Computed values

Task: estimate the PBE+SOC result for delta-hafnium nitride (-3.6% (110) biaxial strain, out-of-plane dimension fixed).
Answer: DOS within ~0.2 eV of E_F 0.271 states/eV per atom and mean magnitude of the group velocity on the Fermi surface 11.43 10⁵ m/s

Task: estimate the GGA-PBE result for NaAg₂ (Fd-3m, cubic).
Answer: DOS within ~0.2 eV of E_F 0.270 states/eV per atom

Q: What does WC give for PtCu₂Al (Fm-3m, cubic)?
A: The DOS within ~0.2 eV of E_F is 0.318 states/eV per atom and the mean magnitude of the group velocity on the Fermi surface is 10.29 10⁵ m/s.

Q: What does GGA-PBE give for LaNi₂Si₂ (I4/mmm, tetragonal)?
A: The DOS within ~0.2 eV of E_F is 0.778 states/eV per atom.